When a Si atom (bonded to 3 O at 1.65 to 1.67 Å and 1 N at 1.65 Å; bonded to the added N; 5.4 Å into the amorphous SiO2 from the electrode's outer plane) at N on O's site (4.4 Å into the amorphous SiO2 from the electrode's outer plane) in a stack of Ru(0001)/a-SiO2/Ru(0001) stack with 1.1 extra O atoms per nm² is calculated with LAK ΔSCF on r²SCAN geometries (remark: atoms' shifts narrowly missed their lab check; one small model of the interface; the oxide's binding energies are probably too high), the Si 2p XPS peak position in binding energy (EF = 0, calibrated to one measured peak) is 101.38 eV.